Crystal; Symmetry; Theory; V/N [Å³/atom]
Ca2Cu2Si; C2/c; DFT-r2SCAN; 19.5
Cu2BiLiO4; P4/nmm, No. 129; r²SCAN+U; 12.6
CsSiBO4; Pna2_1, No. 33; DFT-r2SCAN; 13.4
Sn2GaIn; P4/mmm, No. 123; DFT-r2SCAN; 25.1